crystal, space group, system, method, remark, result
WO3 in the amorphous state, -, "reaction W-O + HCl → W-Cl + H-O of one molecule with one W-O bond, at one 1.69 Å bond picked as typical, with the attacked W bonded to 5 O, and the leaving O to 1 W, before the molecule comes", r2SCAN+rVV10, "a learned potential made the glass; its cells are open ones, with large voids", partial charge of the attacked tungsten from Bader analysis 2.98 e; partial charge (Bader) on the leaving O -0.78 e
rutile TiO2, P42/mnm, "vanadium dopant on a titanium site, charge +1, atom: Ti with 6 O at 1.88 to 2.13 Å, 3.5 Å from the defect", r2SCAN meta-GGA, -, net Bader charge on Ti in the ground state 2.33 e; change in Ti Bader charge relative to the perfect crystal -0.01 e